{"compound": "gas-phase reaction Fe(CO)4(N2) → Fe(CO)4 + N2", "method": "r²SCAN-D4//PBE0-D3(BJ)", "remark": "this method missed its lab check; a ground state's spin is unsure", "enthalpy of bond dissociation at 298 K [kJ/mol]": 72.4}
{"compound": "gas-phase reaction WO2Br2 → WOBr2 + O", "method": "r²SCAN-D4//PBE0-D3(BJ)", "remark": "not checked against measurements; a ground state's spin is unsure", "enthalpy of bond dissociation at 298 K [kJ/mol]": 698.7}
{"compound": "gas-phase reaction AsPhCl2 → AsCl2 + Ph", "method": "ωB97M-V//PBE0-D3(BJ)", "remark": "not checked against measurements", "enthalpy of bond dissociation at 298 K [kJ/mol]": 300.7, "G(products) − G(reactants) at 298 K and 1 bar [kJ/mol]": 247, "G(products) − G(reactants) at 500 K and 1 bar [kJ/mol]": 209, "G(products) − G(reactants) at 700 K and 1 bar [kJ/mol]": 171}
{"compound": "the gas-phase reaction SiH3(OEt) → SiH2(OEt) + H", "method": "CCSD(T)//PBE0-D3(BJ)", "enthalpy of bond dissociation at 298 K [kJ/mol]": 387.9}
{"compound": "gas-phase reaction NbF5(py) → NbF5 + pyridine", "system": "py: pyridine", "method": "PBE0-D3(BJ)", "remark": "not checked against measurements", "enthalpy of bond dissociation at 298 K [kJ/mol]": 119.6, "molar reaction entropy Δ_rS_m at 298 K and 1 bar [J/(mol K)]": 164}
{"compound": "gas-phase reaction AsMe2(hmds) → AsMe2 + hmds", "system": "hmds: bis(trimethylsilyl)amido", "method": "CCSD(T)//PBE0-D3(BJ)", "remark": "not checked against measurements", "enthalpy of bond dissociation at 298 K [kJ/mol]": 298.6}
{"compound": "gas-phase reaction VCl3(SH) → VCl3 + SH", "method": "r²SCAN-D4//PBE0-D3(BJ)", "remark": "not checked against measurements", "enthalpy of bond dissociation at 298 K [kJ/mol]": 257.0}
{"compound": "the gas-phase reaction MgBr2 → MgBr + Br", "method": "PBE0-D3(BJ)", "remark": "not checked against measurements", "enthalpy of bond dissociation at 298 K [kJ/mol]": 387.7, "molar reaction entropy Δ_rS_m at 298 K and 1 bar [J/(mol K)]": 128}
{"compound": "gas-phase reaction Si(SiH3)(NMe2)3 → Si(NMe2)3 + SiH3", "method": "PBE0-D3(BJ)", "enthalpy of bond dissociation at 298 K [kJ/mol]": 313.5, "molar reaction entropy Δ_rS_m at 298 K and 1 bar [J/(mol K)]": 170}
{"compound": "gas-phase reaction MnCp(C2H4)(CO)2 → MnCp(CO)2 + C2H4", "method": "ωB97M-V//PBE0-D3(BJ)", "remark": "this method missed its lab check; unsure, as CCSD(T) disagrees; a ground state's spin is unsure", "enthalpy of bond dissociation at 298 K [kJ/mol]": 113.5, "G(products) − G(reactants) at 298 K and 1 bar [kJ/mol]": 55, "G(products) − G(reactants) at 500 K and 1 bar [kJ/mol]": 15, "G(products) − G(reactants) at 700 K and 1 bar [kJ/mol]": -23}
{"compound": "gas-phase reaction As(SiH3)Cl2 → AsCl2 + SiH3", "method": "ωB97M(2)//PBE0-D3(BJ)", "enthalpy of bond dissociation at 298 K [kJ/mol]": 241.3}
{"compound": "the gas-phase reaction ZnCl(NEt2) → ZnCl + NEt2", "method": "ωB97M(2)//PBE0-D3(BJ)", "remark": "not checked against measurements", "enthalpy of bond dissociation at 298 K [kJ/mol]": 299.2}